Simulation summary

HSE06 run on Ba2CaPbS4 (P2/m) (remark: doubtful) finished: conduction-band effective mass = 0.48 m0